- HgMgTe5Zn3 (Cm): HSE06 computed largest gap near EF 1.341 eV, computed highest occupied to lowest unoccupied eigenvalue gap 1.341 eV
- PdAuSn4 (P4/mmm), Ga substituting for Sn, 1 in 16: r2SCAN electronic density of states near the Fermi level (within about 0.4 eV) 0.385 states/eV per atom
- Pb6S5Te (P2/m): MACE-MPA-0 (machine-learned potential) (remark: without LO-TO splitting) maximum zone-center phonon frequency (no LO-TO splitting) 255 cm^-1
- TaTi3Mo2Pt2 (I4mm): EAM (force field) V/N 16.6 Å3/atom
- MgPtIn (I4mm): r2SCAN electronic density of states near the Fermi level (within about 0.2 eV) 0.284 states/eV per atom, average Fermi velocity 9.054 10⁵ m/s
- P2Pt2SrY(11-20) surface (P-3m1), 4.1 Å film: r2SCAN work function 3.69 eV
- AsBiSe3 (R3m), Sb dopant on an As site, 1 in 7: PBE0 (remark: doubtful: the cells may differ in a second way, such as a distortion that only some of them made, so their differences needn't come from the stated change) computed largest gap near EF 1.704 eV, computed highest occupied to lowest unoccupied eigenvalue gap 1.704 eV
- Al2Ga3P3Sb2(100) surface (Imm2), 8.1 Å film: HISS computed lowest direct bandgap 1.867 eV
- Zr2Sn3Se10 (C2/m), neutral Sn vacancy (site 2 of 2), 30-atom cell, from the pure elements: SG4 (remark: doubtful: it includes the strain energy of another functional's geometry) formation energy E_f 2.66 eV
- Nb7V (I4/mmm), Cr substituting for V, 1 in 4: PBEsol electronic density of states near the Fermi level (within about 0.4 eV) 1.393 states/eV per atom
- La2ScTe6Y3 (C2/m): PBEsol electronic density of states near the Fermi level (within about 0.4 eV) 0.687 states/eV per atom, Voigt–Reuss–Hill shear modulus 24.03 GPa, isotropic Young's modulus in the Voigt–Reuss–Hill (VRH) scheme 64.30 GPa, isotropic Poisson ratio (VRH) 0.338
- AuCuS3Se (P2_1/m), Ga dopant on a Se site, 25% Ga: r2SCAN lattice parameter a 4.641 Å, lattice parameter b 6.941 Å, unit cell dimension c 7.766 Å, average bond length at the dopant site (3 nearest neighbors) 2.517 Å, relative change in mean atomic volume 0.413 %
- CNNb2(11-20) surface (P-6m2), 4.5 Å film: r2SCAN work function 3.95 eV
- Mo4Nb, thin (010)-oriented layer, about 9 Å thick ({110} on the underlying cubic axes): HSE06 work function 4.60 eV
- B3Be3F4LiO9Sr3 (R3m), S dopant on a F site (3-fold site), 1 in 8: HSE06 (remark: doubtful: it includes the strain energy of another functional's geometry) energy of substitution 7.57 eV
- ordered PbS0.75Se0.25(100) surface (P2_1/m), 7.9 Å film: HSE06 mean NN distance 2.733 Å, film thickness t from the outermost nuclear positions 7.119 Å, shortest interatomic contact 2.711 Å
- AlZn7 (C2/m): HSEsol electronic density of states near the Fermi level (within about 0.4 eV) 0.287 states/eV per atom
- CoFeMnTi(110) surface (F-43m), 8.1 Å film: SevenNet-0 (machine-learned potential) surface formation energy 1.49 J m⁻²
- Pb7S2Te5 (P-1), Sb dopant on a Pb site (next to 6 Te), 1 in 14: PBEsol (remark: doubtful) energy of substitution 0.98 eV
- Ru2Si2Zr(100) surface (I4/mmm), 8.1 Å film: r2SCAN mean NN distance 2.457 Å, film thickness t from the outermost nuclear positions 6.225 Å, shortest interatomic contact 2.310 Å
- NbO6Sr2Ta (Fm-3m): LDA spectral reflectance at 589 nm 11.32 %, refractive index n (λ = 589 nm) 0.799, extinction coefficient at 589 nm 0.606, refractive index n (λ = 193 nm) 2.354, extinction coefficient at 193 nm 1.659
- Al2MoO6 (P4_2/mnm): HSE06 V/N 9.5 Å3/atom
- ordered ZnS0.5Se0.5 (P1), neutral vacancy on the S sublattice (site 3 of 3), 36-atom cell, from the pure elements: PBEsol formation energy E_f 3.70 eV
- Cr3Si-type trimolybdenum silicide, Li dopant on a Si site, 1 in 8: r2SCAN lattice parameter a 4.883 Å, average bond length at the dopant site (12 nearest neighbors) 2.731 Å, relative change in mean atomic volume -0.111 %